Simulation summary

| Compound | Symmetry | System | Method | Result |
|---|---|---|---|---|
| cubic Sr3Bi5O12 | No. 230 | (110) surface plane | r2SCAN | surface formation energy 0.13 J m⁻² |
| cubic ScTi2W | No. 225 | - | PBEsol | V/N 17.1 Å³ per atom |